First-principles data

According to r2SCAN+rVV10 with HSE06 band edges, TiAl (101) on top of rhombohedral perovskite-structured LaAlO3 (10−10) has a barrier height ΦBn of 1.31 eV.

At the r2SCAN with HSE06 band edges level, Pd3Ta on amorphous Al2O3 (remark: a learned potential made the glass; doubtful) shows a barrier height ΦBp of 3.84 eV.

At the r2SCAN+rVV10 level, cubic Fe (100) on a cubic VN (100) substrate shows a closest atomic contact across the interface of 1.90 angstrom and a contact potential of 0.0436 eV.

At the r2SCAN+rVV10 level, a two-layer LaBr2 slab shows a reversible work of separation per unit interface area of 0.193 J/m^2, an interlayer sliding stiffness of 10.6 GPa/nm and a vertical distance between the layers' facing surface atoms of 3.09 angstrom.